First-principles data

Calculations on Pd2LiBi in P4/mmm (P4/mmm order with 33% unlike pairs) with DFT (PBEsol) yield a mass density of 10.41 g/cc and an avg. NN distance r_NN of 2.780 angstrom.
With DFT (PBE), we obtain for tungsten silicide (WSi2) in #191 a mass density of 9.414 g/cc, an avg. NN distance r_NN of 2.536 angstrom, a unit-cell edge length a of 4.343 angstrom, a length of lattice vector c of 2.592 angstrom and a d_min(W–any atom) of 2.592 angstrom. Measurements on WSi2 (tetragonal, I4/mmm) find a density of 9.87 g/cm³ (theoretical density).
Calculations on CNVZr in #156 with DFT (PBEsol) yield a mass density of 6.587 g/cc, an avg. NN distance r_NN of 2.155 angstrom, a unit-cell edge length a of 2.969 angstrom, a length of lattice vector c of 5.553 angstrom and a mean distance between the zirconium site and the 6 closest atoms of 2.301 angstrom.
With r2SCAN meta-GGA, we obtain for HfNbCN in C2 a mass density of 10.71 g/cc, an avg. NN distance r_NN of 2.220 angstrom, a unit-cell edge length a of 11.05 angstrom, a unit-cell parameter b of 6.393 angstrom, a length of lattice vector c of 6.390 angstrom and a conventional unit cell angle β of 125.2 deg.
With DFT (PBE), we obtain for the zirconium tungsten oxide ZrWO5 in #5 (chemically ordered, C2) a mass density of 5.721 g/cc, an avg. NN distance r_NN of 1.890 angstrom, a unit-cell edge length a of 8.721 angstrom, a unit-cell parameter b of 13.70 angstrom, a length of lattice vector c of 5.474 angstrom and a conventional unit cell angle β of 109.0 deg.
With DFT (PBEsol), we obtain for manganese metagermanate (MnGeO3) in #161 a mass density of 5.865 g/cc, an avg. NN distance r_NN of 1.920 angstrom, a unit-cell edge length a of 5.128 angstrom, a length of lattice vector c of 13.10 angstrom and a mean distance between the germanium site and the 6 closest atoms of 1.932 angstrom. Experiment gives MnGeO3 (orthopyroxene, Pbca) a density of 4.777 g/cm³ (calculated from lattice constants, X-ray diffraction).
With DFT (PBE), we obtain for the barium lead zirconium oxide BaPbZr2O6 in #25 a mass density of 6.841 g/cc, an avg. NN distance r_NN of 2.202 angstrom, a unit-cell edge length a of 4.217 angstrom, a unit-cell parameter b of 8.425 angstrom, a length of lattice vector c of 4.256 angstrom and a mean distance between the barium site and the 4 closest atoms of 2.913 angstrom.
With DFT (PBEsol), we obtain for Ga6InN2Sb5 in #160 a mass density of 5.725 g/cc, an avg. NN distance r_NN of 2.382 angstrom, a unit-cell edge length a of 4.077 angstrom, a length of lattice vector c of 70.72 angstrom and a mean distance between the nitrogen site and the 4 closest atoms of 2.269 angstrom.
With DFT (PBE), we obtain for GeSSe in Imma a mass density of 4.644 g/cc, an avg. NN distance r_NN of 2.497 angstrom, a unit-cell edge length a of 7.002 angstrom, a unit-cell parameter b of 7.387 angstrom, a length of lattice vector c of 10.16 angstrom and a mean distance between the germanium site and the 6 closest atoms of 2.521 angstrom. As measured, GeSSe (β) has a density of 3.6 g/cm³ (phase obtained by shock compression).
Calculations on L12 LuAl3 in Pm-3m (+1% biaxial strain in the (001) plane) with DFT (PBEsol) yield a mass density of 5.800 g/cc, an avg. NN distance r_NN of 2.951 angstrom, a shortest center-to-vertex distance in the Lu coordination polyhedron of 2.951 angstrom, a longest Lu bond length in the first coordination shell of 2.974 angstrom and a relative change in the (001) interplanar spacing of -0.555 %.
With DFT (PBE), we obtain for Cu3Au-type Pt3Ti a mass density of 17.11 g/cc, an avg. NN distance r_NN of 2.791 angstrom, a unit-cell edge length a of 3.946 angstrom and a mean distance between the platinum site and the 12 closest atoms of 2.791 angstrom. In experiments on it, a = 3.898 Å (L1_2, 298 K).
With DFT (PBEsol), we obtain for GaAlP2 in P-4m2 a mass density of 3.247 g/cc, an avg. NN distance r_NN of 2.361 angstrom, a unit-cell edge length a of 3.860 angstrom, a length of lattice vector c of 10.89 angstrom and a mean distance between the phosphorus site and the 4 closest atoms of 2.362 angstrom.